| formula | method | remark | 0 K thermochemical threshold energy [eV] |
|---|---|---|---|
| gas-phase dissociative electron attachment e⁻ + SnF4(NHMe2) → SnF3(NHMe2)⁻ (as loosely held pieces) + F | r2SCAN-D4//ωB97X-D3(BJ) | not checked against measurements | 1.55 |
| gas-phase dissociative electron attachment e⁻ + ZnMe(vinyl) → ZnMe⁻ + C2H3 | PBE0-D3(BJ)//ωB97X-D3(BJ) | not checked against measurements | 2.59 |
| the gas-phase dissociative ionization e⁻ + Mo(CO)2(N2) → Mo(CO)(N2)⁺ + CO + 2 e⁻ | r2SCAN-D4//ωB97X-D3(BJ) | not checked against measurements | 9.24 |
| gas-phase dissociative electron attachment e⁻ + MoO2(OEt) → MoO2 + OEt⁻ | B2GP-PLYP-D3(BJ)//ωB97X-D3(BJ) | not checked against measurements | 2.97 |